Simulation summary

r²SCAN run on SrWBS5 in P21/c finished: net spin moment = 0.0 μB/atom
r2SCAN+U run on Na2V2(PO4)(SO4)F3 in P42/m finished: net spin moment = 0.0 μB/atom